Calculated properties

r2SCAN run on LuO₃Y(11-20) (P3m1), 3.6 Å slab finished: valence band maximum below the vacuum level = 4.87 eV
LDA run on ordered TiSi₀.₅Ge₀.₅ (Pmmm) finished: D(E) averaged from about 0.4 eV below to about 0.4 eV above EF = 0.677 states/eV per atom
rev-vdW-DF2 run on ordered Sn₀.₅Ge₀.₅O (P4/nmm), neutral O interstitial (Oᵢ), supercell of 32 atoms finished: largest displacement of a host atom = 0.311 Å
r2SCAN+D3(BJ) run on Ga4AlSb5 (R3m), (11-20) surface, 4.4 Å film finished: conduction band minimum below the vacuum level = 3.87 eV
PBEsol run on RbPbI3 (Pnma), (010) surface, 4.7 Å film finished: conduction band minimum below the vacuum level = 2.93 eV
r2SCAN run on C₄Ta₃Zr(010) (P2₁/m), 8.0 Å slab finished: D(E) averaged from about 0.2 eV below to about 0.2 eV above EF = 0.349 states/eV per atom
r2SCAN run on PtSn3P2 (P1), Ge substituting for P (site 1 of 4), 12.5% Ge finished: D(E) averaged from about 0.4 eV below to about 0.4 eV above EF = 0.209 states/eV per atom
HSE06 run on ordered Hf₀.₅Ti₀.₅O₂ (I-4m2), Nb substituting for Ti (Nb_{Ti}), 1/5 substitution (remark: doubtful) finished: net magnetic moment of the simulation cell (spin only) = 0.500 μB, max. atomic spin moment ms = 0.102 μB
PBEsol run on Cd₅S₃SeTe(11-20) (R3m), 8.5 Å slab finished: valence band maximum below the vacuum level = 5.66 eV
PBEsol run on Zr(001) (Fm-3m), 8.9 Å slab finished: specific surface energy = 1.56 J m-2; vs expt.: Zr (α (hcp), P63/mmc): mean surface energy 1.9 J/m²
r2SCAN run on Sc4Al3N7 (R-3m) finished: a-axis lattice constant = 3.058 Å, unit-cell edge length c = 52.30 Å
rSCAN run on ClPPbTa (P3m1), 2D form, 1L (remark: doubtful) finished: work function = 3.94 eV
PBE+D3(BJ) run on BrPZn₂ (R3m), 2D form, 1L (remark: doubtful) finished: conduction band minimum below the vacuum level = 3.69 eV
PBE run on ordered Sc₀.₅Ga₀.₅N (R-3m), Cd substituting for Ga (Cd_{Ga}), 1/7 substitution (remark: doubtful) finished: net magnetic moment of the simulation cell (spin only) = 0.300 μB, max. atomic spin moment ms = 0.026 μB
HSE06@PBE run on ordered InSe₀.₅S₀.₅ (R3m), 2D form, 2 ML finished: theoretical lowest direct bandgap = 1.905 eV
PBEsol run on RuSi (P4/mmm), Pd substituting for Ru (Pd_{Ru}), -0.8% biaxial strain in the (001) plane, 1/16 doping finished: a-axis lattice constant = 2.886 Å, unit-cell edge length c = 2.947 Å, average bond length at the dopant site (8 nearest neighbors) = 2.557 Å, ΔV_atom/V_atom = 0.736 %